Calculated properties

| compound | method | remark | ΔrH(298 K) [kJ mol⁻¹] |
|---|---|---|---|
| gas-phase reaction Ta(CH3)3(OH)Cl + H2O → Ta(CH3)3(OH)2 + HCl | CCSD(T)//ωB97X-D3(BJ) | the same calculation in ωB97M-V missed its lab check on transition metals' reaction enthalpies | 18.4 |